First-principles data

BaH6IrNa [F-43m], Mn_Ir, sublattice concentration 1/4 by r2SCAN → ΔE_sub 2.90 eV
Mg9Si5 [P63/m], Ru_Si (site 1 of 3), sublattice concentration 1/10 by r2SCAN+D3(BJ) → ΔE_sub 2.04 eV
NiTi2W [Fm-3m], Zr_Ti, sublattice concentration 1/16 by PET-MAD-S 1.6 (machine-learned potential) → ΔE_sub 0.51 eV
Cu2Al5 [R-3m], In substituting for Al (next to 12 Al), 1 in 35 by LDA (remark: doubtful: it includes the strain energy of another functional's geometry) → ΔE_sub 0.80 eV
TiPdGe [P31m], V substituting for Ti, 1 in 9 by r2SCAN → ΔE_sub 1.29 eV
Cu2ZnSiS4 [Pmn21], Sn substituting for Cu, 1 in 8 by LDA (remark: doubtful: it includes the strain energy of another functional's geometry) → ΔE_sub 2.98 eV
Ir3Si [I4/mcm], Ta substituting for Ir (13-fold site), 1 in 24 by PBEsol → ΔE_sub -0.98 eV
α-Sn [Fd-3m], Te_Sn, sublattice concentration 1/32 by r2SCAN+rVV10 → ΔE_sub 1.10 eV
MgAl2O4 [Cmcm], Se substituting for Al, 1 in 12 by MACE-MPA-0 (machine-learned potential) → ΔE_sub 8.47 eV
AsMoP [C2/m], Se_P, sublattice concentration 1/12 by r2SCAN → ΔE_sub 0.87 eV
cotunnite HfO2 [Pnma], Sn substituting for Hf, 1 in 8 by r2SCAN (remark: doubtful) → ΔE_sub 6.51 eV
ordered Zr0.5Ti0.5Se2 [P2/m], Li_Ti, sublattice concentration 1/4 by HSE06+D3(BJ) (remark: doubtful: this method may have relaxed the cell to another structure than the given one) → ΔE_sub 3.50 eV